LAK ΔSCF on r2SCAN geometries gives a Ru atom (bonded to 1 O at 1.93 Å and 9 Ru at 2.55 to 2.77 Å; bonded to the added O; 4.1 Å into the electrode from the electrode's other outer plane) at interstitial O (3.5 Å into the electrode from the electrode's outer plane) in a stack of amorphous SiO2 between Ru(0001) electrodes with 1.1 more O per nm² (remark: atoms' shifts narrowly missed their lab check; one small model of the interface) a difference of the Ru 3d binding energy from that of gaseous RuO4 (the solid's counted from the Fermi level, and the gas's from the vacuum level) of -15.02 eV and a core-level Ru 3d binding-energy shift (relative to the mean line inside the electrode without the defect) of 0.20 eV.